DFT results

Calculations on the transition state for diffusion of B into the ferromagnetic Co(0001) surface (2.1 B atoms/nm², between its most stable site up to 2.15 Å deep and that 2.15 to 4.3 Å deep) with rev-vdW-DF2 yield a frozen-host vibration frequency of the boron atom for the softer of its two modes transverse to the path of 793 cm⁻¹ and a larger of the two boron normal-mode frequencies transverse to the reaction path with the host immobilized of 794 cm⁻¹.

Calculations on the transition state for diffusion of B into the Al/Sc-terminated Al3Sc(111) surface (1.1 B atoms/nm², between its most stable site on the surface and that up to 2.15 Å deep) with rev-vdW-DF2 yield a frozen-host vibration frequency of the boron atom for the softer of its two modes transverse to the path of 130 cm⁻¹ and a larger of the two boron normal-mode frequencies transverse to the reaction path with the host immobilized of 571 cm⁻¹.

With rev-vdW-DF2, we obtain for the transition state for diffusion of B into the Si-terminated tetragonal MoSi2(112) surface (1.2 B atoms/nm², between its most stable site up to 2.15 Å deep and that 2.15 to 4.3 Å deep) a frozen-host vibration frequency of the boron atom for the softer of its two modes transverse to the path of 512 cm⁻¹ and a larger of the two boron normal-mode frequencies transverse to the reaction path with the host immobilized of 742 cm⁻¹.

With r2SCAN, we obtain for a single B atom inserted into amorphous MoN (in one cell, at the most stable site, with nearby atoms N 1.46, N 1.50, Mo 2.30, Mo 2.41, Mo 2.48, Mo 2.51, Mo 2.56, Mo 2.61 Å away) (remark: a learned potential made the glass) a boron vibrational wavenumber in the fixed host (lowest of three modes) of 397 cm⁻¹, a rigid-host ν_vib(B) for the middle of the three modes of 603 cm⁻¹ and a B vibrational frequency (frozen host, highest of three modes) of 927 cm⁻¹.